compound, symmetry, functional, result
CuMg2GaS4, "I-42m, no. 121", r²SCAN, ratio of bulk modulus to shear modulus 2.63; longitudinal elastic wave velocity (vl) 5.81 km/s; shear sound velocity 2.92 km/s; mean sound speed 3.27 km/s; Debye temperature θD 355 K; minimum lattice thermal conductivity κ_min 0.86 W/(m·K)
2H-silver nickel oxide, "P6_3/mmc, no. 194", r2SCAN+U, calculated band gap in the semiconducting spin channel 2.39 eV
Cr2IrAl2B2, "Cmmm, no. 65", r²SCAN, magnetic moment 0.12 Bohr magnetons per atom
AgNTe2, "Cmmm, no. 65", r2SCAN+rVV10, Re(ε) at 633 nm -4.8; imaginary part of the relative permittivity at 633 nm 3.3
Mg6In5Sn, "Cmmm, no. 65", r²SCAN, ratio of absorption cross-section to particle volume for a small sphere suspended in water at wavelengths of 400 to 700 nm 6.3 μm²/μm³; ratio of absorption cross-section to particle volume for a small sphere suspended in water at wavelengths of 700 to 1350 nm 2.9 μm²/μm³
Er2HfS5, "Pnma, no. 62", r²SCAN, nearest-neighbour Hf–S distance 2.50 Å; nearest-neighbour Er–S distance 2.77 Å
Sc3SiSe2, "Immm, no. 71", r²SCAN, ε2^inter(3 eV) 9.6; ε2^inter(5 eV) 6.0
Ag3NbCl8, "C222, no. 21", r2SCAN+rVV10, mean atoms-in-molecules (AIM) basin volume for Ag 20.8 Å³; mean atoms-in-molecules (AIM) basin volume for Nb 10.9 Å³; mean atoms-in-molecules (AIM) basin volume for Cl 28.7 Å³
Sc2TiGa9, "P4/mmm, no. 123", r²SCAN, electronic DOS at the Fermi energy 0.40 per eV per atom
MgIr2In4, "R-3m, no. 166", r²SCAN, electronic DOS at the Fermi energy 0.42 per eV per atom
CeAm2O4, "Pbam, no. 55", HSE, calculated band gap 0.50 eV
Ca2IrZn3, "P6_3/mmc, no. 194", r²SCAN, mean atoms-in-molecules (AIM) basin volume for Ca 13.7 Å³; mean atoms-in-molecules (AIM) basin volume for Ir 27.9 Å³; mean atoms-in-molecules (AIM) basin volume for Zn 18.7 Å³
Y3IrZn3, "C2/m, no. 12", r²SCAN, mean atoms-in-molecules (AIM) basin volume for Y 17.4 Å³; mean atoms-in-molecules (AIM) basin volume for Ir 28.0 Å³; mean atoms-in-molecules (AIM) basin volume for Zn 24.1 Å³
AgAu3Zn8, "Fmmm, no. 69", r²SCAN, D(EF) with spin-orbit interaction 0.31 per eV per atom
SrMgCr2O8, "P-3m1, no. 164", HSE, calculated Eg^dir 4.02 eV; calculated Eg (with SOC) 3.93 eV
YMg4Ga2, "Cmmm, no. 65", r²SCAN, formation energy -0.30 eV atom⁻¹